Computed values

DFT (r2SCAN) predicts that Li2BeGeSe4 (space group I-4) (in the Li2BeSiSe4 lattice) has a lowest q = 0 optical phonon frequency ν_opt (minus sign if imaginary) of 79.85 cm^-1, an average ε∞ of 5.526, a zero-frequency electronic refractive index (directional average) of 2.351 and a double refraction (ne − no) of 0.080.
hybrid DFT (HSE06) gives RuRh3Al4 (space group P4/mmm) a lowest q = 0 optical phonon frequency ν_opt (minus sign if imaginary) of 98.68 cm^-1.
MACE-MPA-0 (machine-learned potential) predicts that LuAlTa2O8 (space group Cmmm) has a lowest q = 0 optical phonon frequency ν_opt (minus sign if imaginary) of -32.93 cm^-1.
PET-MAD-S 1.6 (machine-learned potential) gives Ta3P5 (space group Cmcm) a lowest q = 0 optical phonon frequency ν_opt (minus sign if imaginary) of 37.73 cm^-1.
r²SCAN+rVV10 gives Hf3WSe5Te3 (space group P3m1) a lowest q = 0 optical phonon frequency ν_opt (minus sign if imaginary) of 15.21 cm^-1.
DFT (r2SCAN) predicts that Fe3Ga (space group Immm) has a lowest q = 0 optical phonon frequency ν_opt (minus sign if imaginary) of 137.2 cm^-1.
DFT (PBEsol) predicts that Ag2Pt5 (space group I4/mmm) has a lowest q = 0 optical phonon frequency ν_opt (minus sign if imaginary) of 43.34 cm^-1.
DFT (PBEsol) gives magnesium telluride (space group P42/mnm) a lowest q = 0 optical phonon frequency ν_opt (minus sign if imaginary) of 12.72 cm^-1, a lattice thermal conductivity at 300 K, averaged over x, y and z of 3.191 W/(m·K), a lattice thermal conductivity perpendicular to the c axis at 300 K of 2.931 W/(m·K), a c-axis κ_lat at 300 K of 3.711 W/(m·K) and a mean κ_lat of the monoisotopic crystal at T = 300 K of 3.246 W/(m·K).
DFT (PBEsol) predicts that Ag2InScSe3S (space group P1) has a lowest q = 0 optical phonon frequency ν_opt (minus sign if imaginary) of 21.41 cm^-1.
N12 gives HgZnTe2 (space group I-42d) a lowest q = 0 optical phonon frequency ν_opt (minus sign if imaginary) of 30.42 cm^-1.
MACE-MPA-0 (machine-learned potential) gives CaIrRhO6 (space group P312) a lowest q = 0 optical phonon frequency ν_opt (minus sign if imaginary) of 140.9 cm^-1.
PET-OMat-S+D3(BJ) (machine-learned potential) predicts that stannite Cu2CdGeSe4 (space group I-42m) has a lowest q = 0 optical phonon frequency ν_opt (minus sign if imaginary) of 35.99 cm^-1.
SevenNet-0+D3(BJ) (machine-learned potential) gives zinc telluride (space group P6422) (biaxially strained by +1.2% in the (11-20) plane) a lowest q = 0 optical phonon frequency ν_opt (minus sign if imaginary) of 33.98 cm^-1.
DFT (r2SCAN) gives InAlSb2 (space group P-4m2) (-0.8% biaxial strain in the (001) plane) a lowest q = 0 optical phonon frequency ν_opt (minus sign if imaginary) of 38.68 cm^-1.
DFT (r2SCAN) gives Cd4SSe3 (space group Pmn21) (external pressure of 1.5 GPa) a lowest q = 0 optical phonon frequency ν_opt (minus sign if imaginary) of 31.06 cm^-1.
DFT (PBEsol) predicts that CaSc2PdPt (space group Cmcm) has a lowest q = 0 optical phonon frequency ν_opt (minus sign if imaginary) of 59.66 cm^-1.